First-principles data

Crystal & Case & Functional & Remark & Result \\
\hline
hydroxylated α-cristobalite SiO2(101) (single silanols, 4.9 OH/nm²) & band of the wag of CH2 bonded to C and N (mixed with the umbrella of CH3 bonded to C; the lower in wavenumber of 2 such; one mode per cell) at the reacting site after the step O-H* + SiMe3(NEt2) → O-SiMe2(NEt2)* + CH4, supercell cross-section 1.6 nm² & DFT-PBEsol & not checked against measurements; the product may have lower forms; rough, from few k-points & integrated IR absorption intensity per cell, summed over both in-plane polarisations 9.1 km/mol \\
bare molybdenum (110) substrate & band of the bend of CH bonded to two C and Co (the 5th highest in wavenumber of 6 such; 2 modes per cell) at the reacting site after the step CoCp(CO)2 → Co(C5H5)(CO)* + CO*, supercell cross-section 1.1 nm² & rev-vdW-DF2 & not checked against measurements; the product may have lower forms & absolute IR intensity A per cell (E-field perpendicular to the surface) 0.9 km/mol \\
bare tungsten (110) substrate & band of the skeletal bend at C bonded to three C and Ru (the 2nd highest in wavenumber of 3 such; 2 modes per cell) at the reacting site after the step Ru(dmbd)(CO)3 → Ru(dmbd)(CO)2* + CO* (dmbd = 2,3-dimethylbutadiene), supercell cross-section 1.1 nm² & rev-vdW-DF2 & not checked against measurements; the product may have lower forms & absolute IR intensity A per cell (E-field perpendicular to the surface) 0.2 km/mol \\
amorphous InGaZnO4 with 6.9 OH/nm² & band of the bend of OH bonded to Ga and In (mixed with the bend of OH bonded to two Zn; the lower in wavenumber of 2 such; one mode per cell) at the reacting site before the step O-H* + HfCl4 → O-HfCl3* + HCl, supercell cross-section 1.2 nm² & rev-vdW-DF2 & not checked against measurements; one small patch, and a learned potential made the glass & absolute IR intensity A per cell (E-field perpendicular to the surface) 1.6 km/mol \\